crystal; symmetry; method; result
luzonite-type InGa3P4; P-43m; r2SCAN meta-GGA; "phonon cut-off frequency ν_max 384 1/cm; highest zone-centre LO frequency 379 1/cm; arithmetic mean of the phonon frequencies 238 1/cm; Debye temperature from the mean phonon frequency 456 K; largest phonon band gap 82 1/cm; phonon zero-point energy EZP 44.2 meV atom⁻¹"
CsPbF3; R3c; r2SCAN meta-GGA; "phonon cut-off frequency ν_max 410 1/cm; arithmetic mean of the phonon frequencies 129 1/cm; Debye temperature from the mean phonon frequency 248 K; largest phonon band gap 29 1/cm; phonon zero-point energy EZP 24.0 meV atom⁻¹; mass-specific isochoric heat capacity at 298 K 0.300 kJ/(kg K)"
SrPtIn2; Cmcm; r2SCAN meta-GGA; "phonon cut-off frequency ν_max 165 1/cm; arithmetic mean of the phonon frequencies 102 1/cm; Debye temperature from the mean phonon frequency 195 K; largest phonon band gap 0 1/cm; phonon zero-point energy EZP 18.9 meV atom⁻¹; mass-specific isochoric heat capacity at 298 K 0.190 kJ/(kg K)"
BiIn2Te4 (bismuth indium telluride); P4/nnc; r²SCAN+rVV10; "phonon cut-off frequency ν_max 197 1/cm; arithmetic mean of the phonon frequencies 97 1/cm; Debye temperature from the mean phonon frequency 187 K; largest phonon band gap 0 1/cm; phonon zero-point energy EZP 18.1 meV atom⁻¹; mass-specific isochoric heat capacity at 298 K 0.180 kJ/(kg K)"
barium nickel vanadate; R-3; r²SCAN+U; "phonon cut-off frequency ν_max 960 1/cm; highest zone-centre LO frequency 950 1/cm; arithmetic mean of the phonon frequencies 374 1/cm; Debye temperature from the mean phonon frequency 717 K; largest phonon band gap 267 1/cm; phonon zero-point energy EZP 69.6 meV atom⁻¹"
LiPN2; I-42d; r2SCAN meta-GGA; "phonon cut-off frequency ν_max 1181 1/cm; highest zone-centre LO frequency 1181 1/cm; arithmetic mean of the phonon frequencies 577 1/cm; Debye temperature from the mean phonon frequency 1107 K; largest phonon band gap 84 1/cm; phonon zero-point energy EZP 107.3 meV atom⁻¹"
LiTlTcCl6; P-31c; r²SCAN+rVV10; phonon cut-off frequency ν_max 374 1/cm
Sc11Ge10; I4/mmm; r2SCAN meta-GGA; "phonon cut-off frequency ν_max 334 1/cm; arithmetic mean of the phonon frequencies 175 1/cm; Debye temperature from the mean phonon frequency 335 K; largest phonon band gap 16 1/cm; phonon zero-point energy EZP 32.5 meV atom⁻¹; mass-specific isochoric heat capacity at 298 K 0.402 kJ/(kg K)"